[HSEsol] VO₂ (100) surface [P-1], 4.6 Å film: largest spin moment on one atom = 0.801 μB
[HSEsol] Eu2PI [R-3m]: largest spin moment on one atom = 6.910 μB
[HSE] Na₂AuCoO₄ (010) surface [Amm2], 5.4 Å film (remark: not the ground state): largest spin moment on one atom = 1.745 μB
[HSE] Sr₂MnBiO₆ [C2/m]: largest spin moment on one atom = 3.241 μB
[GGA-PBEsol] Heusler ErAu₂In: largest spin moment on one atom = 2.548 μB
[HSE] LiInP2O7 [P21], neutral Li interstitial, 44-atom cell (remark: doubtful): largest spin moment on one atom = 0.254 μB
[GGA-PBEsol] Mn₂Cr₃GaS₈ [R-3m]: largest spin moment on one atom = 3.876 μB
[TASK] LaMnSbO₆ (11-20) surface [P312], 7.7 Å film: largest spin moment on one atom = 3.059 μB
[GGA-PBEsol] KNaRu₂O₆ [C2/c], Sr dopant on a K site (Sr_{K}), 1 in 4 (remark: not the ground state): largest spin moment on one atom = 0.422 μB
[HSE12] RbCrI3 [C2/m], (100) surface, 20.4 Å film: largest spin moment on one atom = 3.861 μB
[HSE] Na₂Li₂IrO₄ (001) surface [C2/m], 6.0 Å film: largest spin moment on one atom = 0.591 μB
[r²SCAN] NiVO4 [C2/c]: largest spin moment on one atom = 0.905 μB
[GGA-PBEsol] IrCo₄Al₅ (101) surface [P4/mmm], 11.2 Å film: largest spin moment on one atom = 1.360 μB
[BEEF-vdW] CuFeI₄ [C2], Ru dopant on a Fe site (Ru_{Fe}), 1 in 6: largest spin moment on one atom = 3.450 μB
[HSE] perovskite MnTiO₃ (001) surface, 10.2 Å film (remark: not the ground state): largest spin moment on one atom = 4.573 μB
[HSE] FeAg₃C₆N₆ [P-31m]: largest spin moment on one atom = 0.984 μB
[r²SCAN+rVV10] Mg₂CoWO₆ [R3], Li dopant on a Mg site (Li_{Mg}) (site 1 of 2), 1 in 8 (remark: doubtful: the run may have ended in a false, metastable or unconverged electronic or spin state): largest spin moment on one atom = 2.790 μB
[HSE12s] CrZrCN (11-20) surface [R3m], 6.3 Å film (remark: not the ground state): largest spin moment on one atom = 2.545 μB
[r²SCAN] Fr₂MoOCl₅ (100) surface [I4mm], 14.5 Å film: largest spin moment on one atom = 0.481 μB
[HSE] MnTiF₆ (001) surface [Fm-3m], 11.9 Å film: largest spin moment on one atom = 4.482 μB
[r²SCAN] Ga₃Al₂N₄P [Cm], neutral missing Ga atom (v_{Ga}) (site 3 of 3), 30-atom cell (remark: doubtful: the result may have an error that comes from the set-up or the analysis): largest spin moment on one atom = 0.136 μB
[vdW-DF2] CrBr₂ (001) surface [P4₂/mnm], 9.4 Å film: largest spin moment on one atom = 3.753 μB
[LDA] stannite Cu₂HgGeS₄, Ni dopant on a Hg site (Ni_{Hg}), 1 in 4: largest spin moment on one atom = 0.000 μB
[HSE] β-Al₂TiO₅ [Cmcm], W dopant on a Ti site (W_{Ti}), 1 in 6 (remark: doubtful: differences from other cells or methods may come from unequal k-meshes, smearings or other settings): largest spin moment on one atom = 0.989 μB